We ran r²SCAN ΔSCF on Sn on Hf's site next to Ta on Hf's site in monoclinic HfO2 (space group P21/c) (charge -1, atom: Sn with 7 O at 2.12 to 2.58 Å, part of the defect) (remark: such values missed their lab check, which had only other elements) and found that its Sn 3d BE shift referenced to the tin-on-hafnium defect with charge 0 is -2.13 eV, its Sn 3d BE shift due to initial-state effects, relative to the Sn-on-Hf defect at q = 0 is -1.86 eV and its final-state component of the Sn 3d CLS (vs. Sn_Hf with q = 0) is -0.27 eV. When one Co adatom on monolayer WS₂ stretched biaxially by 3% is calculated with r²SCAN+rVV10 (remark: this method missed its lab check on barriers), the hopping barrier along the easiest diffusion direction is 0.769 eV. When an O atom (bonded to 2 Si at 1.61 to 1.65 Å with an angle of 148°; 1.9 Å from the defect's centre; 0.3 Å into the amorphous SiO2 from the interface) at a regular Si-Si bond with added H and OH (charge 0; 1.0 Å into the Si from the interface) in a stack of nitrided SiO₂ film on the Si(001) substrate is calculated with r²SCAN ΔSCF on HSE06 geometries (remark: atoms' shifts narrowly missed their lab check; one small model of the interface), the O 1s core-level shift relative to the same atom in the defect-free structure is 0.16 eV. When La on Ti's site in amorphous TiB2 (mean over sites) is calculated with RPBE on r²SCAN geometries (remark: not checked against measurements; a learned potential made the glass; some hops differ from the host atom's; sites were chosen for an easy hop of the host's atom), the binding energy to a neighboring Ti vacancy (positive = attractive) is 0.85 eV and the ΔQ relative to Ti self-diffusion (ΔE_m − E_b, vacancy mechanism, E_b > 0 for attraction) is -1.84 eV. When Mg_Zr in monoclinic ZrO₂ (total spin moment of 0 μB in the 0 charge state and 1 μB in the -1 charge state) is calculated with r2SCAN meta-GGA (remark: one charge is never the lowest (negative U); this method missed its lab check), the ε(1-/0) − E_v is 0.76 eV and the E_c − ε(1-/0) is 3.39 eV. When an In atom (with a share of the trapped electrons; neighbours O at 2.14, 2.18, 2.23, 2.32 and 2.45 Å; nearest metal In at 3.03 Å; 2.69 Å from the defect) at interstitial H (charge -1; as a hydroxyl; nearest metals In at 2.6 Å, In at 2.7 Å, In at 2.7 Å, In at 3.0 Å and In at 3.1 Å) in In-Zn-O in the amorphous phase (In:Zn at. ratio 5:1) is calculated with HSE06 on r²SCAN geometries (remark: such values missed their lab check, which had only other elements; a learned potential made the glass; it may ionize in a larger cell; metals trap two of the electrons, and in HSE06 such forms are almost never as stable as charge +1; includes a lasting rearrangement of the glass), the ¹¹⁵In quadrupolar coupling constant C_Q is -200 MHz and the electric field gradient asymmetry parameter is 0.66. When one impact of a neutral 50 eV Ar atom on Cl-covered Si₀.₅Ge₀.₅(100)(2×1) (two Cl per dimer, one on each atom) (55° off-normal incidence, trajectory 1.64 Å from Cl sitting 2.0 Å above the top and 1.44 Å from Cl sitting 1.9 Å above the top, 0 K substrate, depths referenced to the uppermost host atom, positive downward, negative above it) is calculated with r²SCAN molecular dynamics (remark: one trajectory, not a mean), the projectile kinetic energy at 106.4 fs is 22.67 eV. We ran B3LYP-D4/C-PCM on the first transition state for Si–O bond cleavage in Si(OSiH₃)F₂-OSiH₃ (SiO₂ cluster model) by H₃PO₄ in water (2 further explicit waters, etchant at 1 mol/L, associative path; at this point: Si-O forms) and found that its d(Si–O) for the bond to the leaving group is 1.619 Å, its imaginary frequency (absolute value) is 89 1/cm, its length of the forming Si–O bond is 2.154 Å and its angle between the forming bond and the leaving-group bond is 84 degrees. When the Mg_Al-N_O associate in theta-Al₂O₃ (ground-state structure at each charge state q) is calculated with HSE06 hybrid DFT (remark: the supercell may bias an open shell's anisotropy; its two charges lie on unlike sites or axes; not checked against measurements), the CTL (+1/0) referenced to the valence band edge, cell volume changed hydrostatically by -1.5% is 1.529 eV, the CTL (+1/0) referenced to the valence band edge, cell volume changed hydrostatically by +1.5% is 1.542 eV, the CTL (+1/0) referenced to the valence band edge, +2% in-plane biaxial strain on (001) is 1.126 eV, the thermodynamic transition level ε(+1/0) relative to the valence band maximum, uniaxial stress along [100] giving -1% strain is 1.722 eV and the thermodynamic transition level ε(+1/0) relative to the valence band maximum, uniaxial stress along [100] giving +1% strain is 1.344 eV. We ran dielectric-dependent r²SCAN hybrid on r²SCAN geometries on Na replacing Cd at a full screw dislocation in CdTe (space group F4̄3m, cubic) (Burgers vector 1/2⟨110⟩, line along ⟨110⟩, core structure: shuffle set, in the middle of a six-membered ring, one defect per 18.5 Å of line) (remark: the same calculation in r2SCAN missed its lab check in Si) and found that its binding energy to the dislocation in charge state -1 (positive = attractive) is 0.59 eV. We ran PBEsol on HSE06 geometries on the W_Hf-Y_Hf associate in HfZrO₄ (space group Pc, monoclinic) (polar orthorhombic phase, Hf and Zr in alternate (001) planes, charge -1, spin 1, about C1 symmetry, nucleus: W with 7 O at 2.03 to 2.29 Å, part of the defect and with the most spin) (remark: transition-metal guests' couplings missed their lab check; much of the isotropic part may be the PAW potential's error; the PAW potential made test molecules' isotropic parts too large; the orbital term is left out, and may be large; the isotropic part lacks core polarization) and found that its isotropic component of the ¹⁸³W hyperfine interaction is -111 MHz. We ran rev-vdW-DF2//r²SCAN+rVV10 on the reaction O(surface) + 1/2 S2(g) → S(surface) + 1/2 O2(g) on initially bare monoclinic WO3(001), after replacing 3.7 O per nm² by S (1.08 nm² cell) (remark: not checked against measurements) and found that its mean differential reaction energy over the range from zero to this coverage is 1.74 eV.